Calculated properties

Crystal	Symmetry	Case	Method	Remark	Result
β-Ga2O3	C2/m	C on O's site, on the O site with 3 Ga neighbours at a mean 1.87 Å, net spin 0 μB at charge +2 and 1 μB at charge +1, in a metastable form at charge +2	DFT-r2SCAN	one charge is never the lowest (negative U); a lower electronic state was found; such values missed their lab check	Franck–Condon relaxation energy in charge state +2 after a vertical transition from charge state +1 1.11 eV; S$_{HR}$ in charge state +2, from the geometry of charge state +1 32; effective phonon energy ħΩ in charge state +2, along the +2/+1 configuration coordinate 28 meV; Franck–Condon relaxation energy in charge state +1 after a vertical transition from charge state +2 1.49 eV; S$_{HR}$ in charge state +1, from the geometry of charge state +2 42; effective phonon energy ħΩ in charge state +1, along the +2/+1 configuration coordinate 31 meV
isolated slab with 8 metal-atom layers built from bulk ferroelectric Pca21 Hf$_{0.5}$Zr$_{0.5}$O$_{2}$ in the (101) orientation	-	c-axis polarization, alternating hafnium and zirconium planes, H$_{2}$O uptake of 3 per 37 Å² per side	r²SCAN+rVV10	not checked against measurements; it may have no barrier to the lower form; only metastable	effective co-ordination number of cation layer 7, counting inwards from the face with positive bound polarisation charge 6.7; effective co-ordination number of cation layer 8, counting inwards from the face with positive bound polarisation charge 6.4
Ru	P6$_{3}$/mmc	boron at an interstitial site ($\mathrm{B_{i}}$), P_B$_{2}$H$_{6}$ = P_H$_{2}$ = 1 bar, solid solution only, compounds not considered	DFT-r2SCAN	this method missed its lab check on heats of solution	common logarithm of the equilibrium B-to-host atom ratio in solid solution at 100 °C -7.3
CuGaHf	P6$_{3}$/mmc	DFT-r2SCAN optimised crystal structure	r²SCAN + SOC	the lattice has imaginary phonons at 295 K in one or more functionals	average Fermi velocity 5.18 ×10⁵ m/s
indium gallium oxide (amorphous, 2 In per 1 Ga)	-	In atom (neighbours O at 2.11, 2.13, 2.17, 2.22 and 2.24 Å; nearest metal Ga at 3.10 Å; 4.09 Å from the defect) at an O vacancy (charge +1; the missing O was bonded to 2 In and 2 Ga; nearest metals In at 1.8 Å, Ga at 2.0 Å, In at 2.3 Å, Ga at 2.8 Å and Ga at 3.4 Å)	LAK on r²SCAN geometries	a learned potential made the glass; it may ionize in a larger cell; this form is never the stable one in HSE06	integrated s spin density within the atom's PAW sphere 0.006 electrons; p contribution to the atom's net spin in its projector augmented-wave (PAW) sphere 0.001 electrons; d-projected spin population within the atomic PAW sphere 0.000 electrons
Si-doped monoclinic HfO$_{2}$ (P21/c) with 6.25% of cation sites substituted	-	film constrained in plane to the (001) net of the polar phase, biaxially strained by 0%, own lowest-energy orientation, alloy modeled by one Hf$_{30}$Si$_{2}$O$_{64}$ SQS	HSE06 on r²SCAN+rVV10 geometries	not checked against measurements	ΔE$_{HOMO}$ relative to the polar Pca2_1 film, aligned at the anions 0.12 eV; conduction-band-minimum shift from the polar Pca21 film's value, anion-aligned -0.09 eV
gas-phase reaction Mo(NEtMe)4 → Mo(NEtMe)3 + NEtMe	-	-	a collision-limit estimate on PBE0-D3(BJ)	not checked against measurements	log10 of an upper bound on the high-pressure rate constant in s⁻¹ at 200 °C -6.5; log10 of an upper bound on the high-pressure rate constant in s⁻¹ at 300 °C -1.5; log10 of an upper bound on the high-pressure rate constant in s⁻¹ at 400 °C 2.0
silver at the coincidence-lattice interface between the (001) faces of Cu and TiN	-	areal solute density 1/0.83 nm⁻², commensurate 13:9 surface cells, θ = 33.7°, ε(TiN) = 1.5%, 1.5%	DFT-r2SCAN	this method missed its lab check; an idealized interface, with no sites tried inside the TiN	Rice-Wang change in work of separation per solute atom, solute on the TiN fracture surface (negative if embrittling) 1.66 eV; shift in the work of separation per unit interface area due to segregation, for cleavage leaving the solute on TiN 0.32 J/m2
gaseous NiO2	-	name: nickel dioxide	ωB97M-V//ωB97X-D3(BJ)	the singlet is spin-contaminated, so the true gap may differ much; a ground state's spin is unsure	ΔE$_{elec}$(singlet − quintet) 0.35 eV
3C-SiC	F-43m	interstitial N	DFT-HSE06	a lower state may be missing; a charge may not be stable; this method missed its lab check	transition level ε(0/-) measured from the VBM 2.22 eV; transition level ε(0/-) measured down from the CBM 0.01 eV
Rh	Fm-3m	hop of a single V impurity into an adjacent Rh vacancy, jump vector (0, 0.5, 0.5) in fractional coordinates, jump length 2.69 Å	RPBE + a wind-force scattering model	the same calculation in r2SCAN missed its lab check; not relaxed in its magnetic state; its sign is often wrong in transition metals	electromigration wind-force coefficient K, Z*$_{wind}$ × ρ, with j parallel to the jump vector (negative = force in the direction of electron flow) 122 uOhm cm
gaseous InEtCl	-	name: chloro(ethyl)indium	ωB97M-V//ωB97X-D3(BJ)	-	In 5s character of the orbital vacated on vertical ionization 29 %; In 5p character of the orbital vacated on vertical ionization 26 %; C 2p character of the orbital vacated on vertical ionization 23 %; Cl 3p character of the orbital vacated on vertical ionization 10 %; weight of the vertical-ionisation hole orbital outside the span of the occupied free-atom shells 6 %; √⟨r²⟩ of the orbital emptied upon vertical ionization 2.1 Å
HfMo2	P63/mmc	r2SCAN structure	HSE06 + Boltzmann transport with a constant relaxation time	the same calculation in r2SCAN missed its lab check on Hall coefficients for a constant mean free path	295 K ordinary Hall coeff. (low field, B along a, − for electrons, + for holes) -0.765 ×10⁻¹⁰ m³/C; low-field ordinary Hall coeff. (295 K, B ∥ c, n-type negative) 5.44 ×10⁻¹⁰ m³/C; 295 K ordinary Hall coeff. (low field, avg. over directions, − for electrons, + for holes) 1.30 ×10⁻¹⁰ m³/C
the gas-phase dissociation RhCp(PMe3) → RhCp + PMe3	-	-	ωB97M-V//ωB97X-D3(BJ)	not checked against measurements; a ground state's spin is unsure	energy required to break the bond at T = 0 K 1.82 eV
step Al(CH$_{3}$)* + H* ⟶ CH$_{4}$* + Al* on the mixed Al/Sc-terminated Al$_{3}$Sc(111) slab	-	-	r²SCAN+rVV10//rev-vdW-DF2	the same calculation in rev-vdW-DF2 missed its lab check	activation barrier from reactants adsorbed at infinite separation 2.12 eV
Cu$_{2}$O(100) with a bridging OH density of 5.6 nm⁻², as a model of the native oxide on Cu	-	HfCl4 adsorbed on a full inhibitor layer of acetic acid (bound by AcOH + OH* → C2H3O2* + H2O; 5.6 per nm²), less one molecule per cell,, 1.43 nm² supercell, gas pressure 10 Pa	transition-state theory on HSE06-D3(BJ)//r²SCAN+rVV10	not checked against measurements; with estimated vibrations	log10 of the equilibrium fractional coverage by the intact molecule at 250 °C, ignoring reactions 0.0
adsorbate-free Mo(110)	-	band of the up-and-down vibration of H bonded to three Mo (mixed with the in-plane vibration of H bonded to three Mo; 2 modes per cell) at the reacting site after the step H2 → H* + H* (H2 dissociates at a bond to H), supercell cross-section 1.1 nm²	rev-vdW-DF2	such values missed their lab check in r2SCAN+rVV10; the product may have lower forms	harmonic freq. (intensity-weighted avg.) 1160 cm^-1
Mg in place of Cu at the Σ = 5 (310) symmetric tilt grain boundary (tilt axis [001]) in θ-CuAl$_{2}$	-	solute replacing Cu at the GB plane, 0.91 nm² of boundary per solute atom	DFT-r2SCAN	not checked against measurements	ΔE$_{seg}$ from a substitutional site in bulk CuAl$_{2}$ (negative = attractive) -0.26 eV
AlRu	Pm-3m	one-dimensional strain normal to (100), laterally clamped	DFT-PBEsol	the structure may change to another form before the highest stress; past the first instability in r2SCAN	σ$_{true}$ at 63% tensile strain 38.9 GPa
amorphous In-Ga-Zn oxide (In:Ga:Zn = 2:2:1)	-	In atom (bonded to 6 O; to 5 O without the defect; 2.64 Å from the defect) at interstitial H (charge -1; as a hydroxyl; nearest metals Zn at 2.5 Å, In at 2.6 Å, In at 2.6 Å, Zn at 2.9 Å and Ga at 3.0 Å)	DFT-r2SCAN	not checked against measurements; a learned potential made the glass; metals trap two of the electrons, and in HSE06 such forms are almost never as stable as charge +1; includes a lasting rearrangement of the glass; without the cell's charged background, about 0.2 eV higher per unit of positive charge; with the core hole its sign may differ	initial-state In 1s core-level shift (CLS) from the mean In binding energy in the defect-free film -0.53 eV; initial-state ΔBE(In 1s) vs. the same atom without the defect -0.12 eV
(201)-oriented AlCu surface	C2/m	outer planes as cut: AlCu/Al/Al/Al2Cu at depths of 0.0/0.1/0.8/1.6 Å, axes: 12.1 × 4.1 × 6.9 Å	RPBE//rev-vdW-DF2	not checked against measurements	surface energy γ (at mid-range chemical potentials) 1.46 J/m2
indium zinc oxide (amorphous, 2 In per 1 Zn)	-	O atom (bonded to 3 In and 1 Zn; 3.57 Å from the defect) at interstitial H (charge +1; as a hydroxyl; nearest metals In at 2.6 Å, Zn at 2.6 Å, In at 2.7 Å, In at 3.1 Å and In at 3.2 Å)	DFT-r2SCAN	such values missed their lab check; a learned potential made the glass; includes a lasting rearrangement of the glass	electric quadrupole coupling constant C_Q of the O-17 nucleus 2.72 MHz; η (EFG) 0.48
GeP$_{3}$	R-3m	DFT-r2SCAN optimised crystal structure	r²SCAN + Boltzmann transport with a constant mean free path	this method missed its lab check	295 K ordinary Hall coeff. (low field, B along a, − for electrons, + for holes) -2.19 ×10⁻¹⁰ m³/C; low-field ordinary Hall coeff. (295 K, B ∥ c, n-type negative) -2.29 ×10⁻¹⁰ m³/C; 295 K ordinary Hall coeff. (low field, avg. over directions, − for electrons, + for holes) -2.22 ×10⁻¹⁰ m³/C
Ta3N5	Cmcm	Mg on Ta's site, on the 8f site with 6 N neighbours at a mean 2.09 Å	DFT-r2SCAN	this charge state isn't settled	on-site magnetic moment of Mg in the 0 charge state, integrated over the PAW sphere 0.00 μ_B